First-principles data

formula	space group	case	functional	remark	EA [eV]
(1 0 0)-oriented ordered Cs0.2Rb0.8Br surface	Immm, no. 71	film thickness 9.8 Å	vdW-DF-cx	-	1.88
(1 1 0)-oriented SnCsSb surface	C2/m, no. 12	film thickness 8.4 Å	BLYP	-	2.89
HfTeSe4	P2/m, no. 10	nanosheet, number of layers: 4	LDA	-	4.96
GaIn2TeSe2	Cm, no. 8	nanosheet, number of layers: 2	HSE06+D3	doubtful	3.80
lithium metaplumbate (Li2PbO3)	-	(010)-oriented film, thickness ≈ 14 Å, Sn substituted for the outermost Pb	HSE	-	4.48
Fr4RbBr5	Immm	(010) surface, 10.9 Å film	GGA-PBEsol	-	1.71
(0 1 0)-oriented InSb2Se surface	P-1, no. 2	film thickness 7.0 Å	GGA-PBEsol	-	3.88
(11-20)-oriented ZnCaSbH surface	R-3m, no. 166	film thickness 10.8 Å	HISS+SOC	-	2.99
(1 0 0)-oriented HgTl2Br4 surface	C2/m, no. 12	film thickness 11.8 Å	TASK	-	3.44
Rb5Cl4I	C2/m	(100) surface, 13.6 Å film	GGA-PBEsol	-	1.11
At	-	sheet	LDA	-	5.64
ZnEuSbF	-	(100)-oriented film, thickness ≈ 8 Å, P substituted for the outermost Sb	r²SCAN	-	2.04
(11-20)-oriented RbSbTe2 surface	R3m, no. 160	film thickness 4.4 Å	WC	-	2.35
(0 0 1)-oriented NbVO4 surface	P2/c, no. 13	film thickness 7.5 Å	v2-sregTM	-	4.49
ScOI	-	Br substituting for I (2-fold site) in a sheet, 25% Br	vdW-DF-cx	doubtful	3.99
(11-20)-oriented AuSrAs surface	P63/mmc, no. 194	film thickness 4.5 Å	LDA	-	2.93
ZnRe2O8	P-3m1	sheet, 2 layers	LDA	-	5.11
Rb2KAs	P63/mmc	(0001) surface, 10.7 Å film	GGA-PBEsol	-	1.86
(0 1 0)-oriented CaH2F4 surface	Fddd, no. 70	film thickness 12.6 Å	HSE	-	1.08
(1 0 0)-oriented Cd4AsSe2I surface	I-42m, no. 121	film thickness 15.6 Å	LDA	-	4.45
InGa3Al2P6	C2	(100) surface, 5.9 Å film	PBEsol+D3(BJ)	-	4.95
(0 1 0)-oriented RuTiO3 surface	P21/m, no. 11	film thickness 11.0 Å	r²SCAN	-	3.85
LiCrSe2	P-3m1	(10-10) surface, 9.5 Å film	r2SCAN+rVV10	-	5.25
BeCd4SSe4	R3m	(11-20) surface, 8.2 Å film	GGA-PBEsol	-	4.21
C3NH5Br	P-1, no. 2	nanosheet, number of layers: 2	rVV10	-	3.17
(11-20)-oriented Zn4CdSe4Te surface	R3m, no. 160	film thickness 4.1 Å	HISS+SOC	-	3.05
Sr2OTe	Cmcm	(110) surface, 4.1 Å film	r2SCAN+D3(BJ)-ATM	-	1.79
(1 0 0)-oriented ordered HgSe0.5Te0.5 surface	P-4m2, no. 115	film thickness 6.7 Å	GGA-PBEsol	-	4.43
(0 1 0)-oriented YCaO4 surface	Cm, no. 8	film thickness 7.5 Å	r²SCAN	-	5.21
ZnAlNO	Pca21	(100) surface, 13.7 Å film	r²SCAN	-	3.49
strontium trisulfide (SrS3)	Aea2, no. 41	(1 0 0) slab, film thickness 10.1 Å	rSCAN	-	3.38
(0 1 0)-oriented BiInS2 surface	C2/m, no. 12	film thickness 9.3 Å	EV93	-	4.15